Calculated properties

When a surface Ta atom (bonded to 10 Ta, and to F of the adsorbate; 0.1 Å above the adsorbate-free surface's top heavy atom; one of 5 alike) beside reacted NF3 (split into N (on Ta) and 3 × F (on Ta)) on pristine Ta(110) (adsorbate coverage of 0.81 per nm²) is calculated with PBEsol ΔSCF on r²SCAN+rVV10 geometries (remark: its lab check passed, but had no case like this; other products may be lower), the core-level Ta 4f7/2 binding energy (from the Fermi level, calibrated to one measured line) is 22.22 eV and the core-level Ta 4f7/2 binding-energy shift (relative to the substrate's own line) is 0.65 eV.
We ran r²SCAN ΔSCF on r²SCAN+rVV10 geometries on a surface Ta atom (bonded to H and 3 N, and to N and C of the adsorbate; level with the adsorbate-free surface's top heavy atom; one of 2 alike) beside reacted SiMe2(NMe2)2 (split into C4H12NSi (on Ta) and C2H6N (on Ta)) on bare θ-TaN(0001), ending in Ta (coverage 1.12 per nm²) (remark: its lab check passed, but had no case like this; the surface is metastable, as it has a lower form; its calibration, in a metal, may not carry over; other products may be lower) and found that its core-level Ta 4f7/2 binding energy (from the Fermi level, calibrated to one measured line) is 22.93 eV.